At the r2SCAN level, an O atom (bonded to 2 In and 2 Zn; 3.39 Å from the defect) at an O vacancy holding one H (charge -1; as H on metal; the missing O was bonded to 1 In and 3 Zn; nearest metals Zn at 1.5 Å, Zn at 1.8 Å, In at 2.0 Å, Zn at 2.5 Å and Zn at 3.1 Å) in non-crystalline In-Zn oxide of metal composition In:Zn = 1:3 (remark: such values missed their lab check; a learned potential made the glass; it may ionize in a larger cell; metals trap two of the electrons, and in HSE06 such forms are almost never as stable as charge +1; the sign means little, as η is near 1) shows an oxygen-17 quadrupolar coupling C_Q of 1.94 MHz and an EFG asymmetry parameter η of 0.98.
At the HSE06 level, Re on Si's site in diamond cubic Si (space group Fd-3m) (net spin 2 μB at charge +1 and 1 μB at charge 0) shows a ΔQ (+1/0) of 0.62 amu^½ Å and a peak atomic displacement for the +1/0 charge-state pair of 0.04 Å.
At the PBEsol + dilute-defect thermodynamics level, nickel monosilicide (space group Pnma) (off-stoichiometric, +0.2 at.% Ni) (remark: the same calculation in r2SCAN missed its lab check on diffusion in compounds) shows an apparent activation energy for a-axis diffusion by the Si vacancy mechanism at 300 °C, vacancy formation plus migration of 2.30 eV, an effective activation energy for divacancy-mediated diffusion along the a axis at 300 °C (formation + migration) of 3.60 eV, an effective activation energy for Ni interstitial-mediated diffusion along the a axis at 300 °C (formation + migration) of 2.50 eV and an effective activation energy for Si interstitial-mediated diffusion along the a axis at 300 °C (formation + migration) of 5.40 eV.
At the DD-RSH-CAM level, Al(Hf) in monoclinic hafnium dioxide (space group P21/c) shows an Al–O nearest-neighbour bond length for charge +1 of 1.79 Å, an off-centre displacement of the Al atom at charge +1 of 0.47 Å, an Al–O nearest-neighbour bond length for charge -1 of 1.85 Å and an off-centre displacement of the Al atom at charge -1 of 0.24 Å.